Calculated properties

Within HSE06, a Nb-for-In substitution in ZB indium arsenide (charge +1, 1 unpaired electron) (remark: from a small supercell, whose images affect the defect strongly) is found to have a distance from Nb to As (the 4 nearest As) of 2.54 Å and a stretching force constant between Nb and As (the 4 nearest As) of 7.3 eV/Å².